optB88-vdW//r2SCAN+rVV10 run on bare (0001) face of ruthenium, reaction [CH3S]* + Ru(tmm)(CO)3 → [CH3S]Ru(tmm)(CO)2* + CO (Ru(tmm)(CO)3 = tricarbonyl(trimethylenemethane)ruthenium) at a full inhibitor layer of methanethiol (bound by MeSH → CH3S* + ½ H2; 6.3 per nm²), 1.57 nm² periodic slab model (remark: not checked against measurements; an unconfirmed saddle) finished: ΔE‡ relative to the separated reactants = 1.46 eV, ETS − EIS, with the adsorbed state as initial state (IS) = 1.86 eV
LAK on r2SCAN geometries run on low-density a-InGaZnO₄ (ρ = 5.53 g/cm³), In atom (bonded to 4 O; to 5 O without the defect; 2.57 Å from the defect) at an O vacancy (charge +2; the missing O was bonded to 3 In and 1 Ga; nearest metals In at 1.7 Å, Ga at 2.5 Å, In at 2.5 Å, In at 2.6 Å and Zn at 3.0 Å) (remark: such values missed their lab check, which had only other elements; a learned potential made the glass; includes a lasting rearrangement of the glass) finished: nuclear quadrupole interaction constant C_Q(¹¹⁵In) = 224 MHz